Si–O bond cleavage in SiF3-OSi(OH)3 (a cluster model of SiO2) by HF in aqueous solution, microsolvated with 1 extra explicit H₂O, c(etchant) = 1 mol L⁻¹, associative mechanism, an alternative to the lowest path found by ωB97M-V/C-PCM//B3LYP-D4 (remark: this method missed its lab check; a structure keeps a stray imaginary mode) => Gibbs energy barrier at 25 °C (largest rise from the reactants or any minimum reached first) 48.6 kJ/mol
bare Ir(111), C atom (bonded to H and 2 C, and to Ir of the surface; C-C 1.44 to 1.48 Å, C-surface Ir 2.23 Å) of intact adsorbed RuCp2, coverage 0.98 per nm² by r2SCAN on r2SCAN+rVV10 geometries (remark: partly dissociated, with a bond stretched by over 18%; at best metastable, as a reacted form is lower) => Bader charge of C (ground state) -0.13 e, Bader charge of C (with the core hole, counting its charge) -1.15 e, adsorbate's gain of Bader electrons with the core hole (which overstates the charge transfer) 0.91